Computed values

We ran r2SCAN on r2SCAN+rVV10 geometries on reacted SiH2(NEt2)2 (split into C8H20N2Si (on Ir) and 2 × H (on Ir)) on uncovered (111) face of iridium (surface coverage 0.63 nm⁻²) (remark: other products may be lower) and found that its work function with the adsorbate is 4.16 eV.